Computed values

## SnGeSi4 [P3m1, trigonal], -1.6% axial strain in the [0001] direction
DFT (PBEsol) results
remark: without LO-TO splitting
top zone-centre optical mode: 489 cm-1